AgAuBaGe2 (space group I-4m2, No. 119) by HSE06 hybrid DFT -> DOS near EF (about ±0.2 eV) 0.305 states/eV per atom
Ti3Ni3GeSi2, (10-10) film, about 10 Å thick (on the ordered crystal's own axes) by optB88-vdW -> DOS near EF (about ±0.2 eV) 0.753 states/eV per atom
Al2Ag3Au3 (space group P-62m, No. 189) by MS-PBEl -> DOS near EF (about ±0.2 eV) 0.234 states/eV per atom
PtTmP (space group P-6m2, No. 187) by LDA+U -> DOS near EF (about ±0.2 eV) 1.440 states/eV per atom, ⟨vF⟩ 1.931 10⁵ m/s, spin polarization near the Fermi level -70.67 %, max. atomic spin moment ms 1.238 μB